| Crystal | System | Theory | Remark | Result |
|---|---|---|---|---|
| unsupported 2-cation-layer (111) slab cleaved from ferroelectric o-ZrO$_{2}$ (Pca21) | without surface passivation, polar axis along [001] | LDA on r²SCAN+rVV10 geometries | not checked against measurements | parent-crystal ΔE vs. bulk monoclinic (P21/c) 40.1 meV per cation; vacuum level offset ΔE$_{vac}$ (positive polar face minus negative polar face) -0.33 eV |
| unsupported 2-cation-layer (010) slab cleaved from ferroelectric o-Hf$_{0.5}$Zr$_{0.5}$O$_{2}$ (Pca21) | P ∥ c, alt. Hf/Zr planes, O swapped for 2 F on both sides, 2× per side per 27 Å² | HSE06 on r²SCAN+rVV10 geometries | not checked against measurements | parent-crystal ΔE vs. bulk monoclinic (P21/c) 66.5 meV per cation |
| unsupported 5-cation-layer (111) slab cleaved from ferroelectric o-HfO$_{2}$ (Pca21) | polarization along c, H$_{2}$O adsorbed on both sides, 2 per side per 45 Å² surface cell | r²SCAN+rVV10 | not checked against measurements | parent-crystal ΔE vs. bulk monoclinic (P21/c) 44.8 meV per cation |